Calculated properties

4H-SiC (space group #186), defect pair of carbon-site phosphorus and silicon-site vanadium, 4H polytype, charge +1, spin 1/2, on the quasi-cubic site of C and the quasi-cubic site of Si, about Cs symmetry, nucleus: V with 4 C at 1.89 to 2.40 Å, 1 P at 2.31 Å and 1 Si at 2.63 Å, part of the defect and with the most spin by r2SCAN on HSE06 geometries (remark: transition-metal guests' couplings missed their lab check; the orbital term is left out, and may be large) => isotropic ⁵¹V hyperfine coupling a -35.5 MHz, axial ⁵¹V hyperfine coupling b (A∥ = a + 2b) -76.6 MHz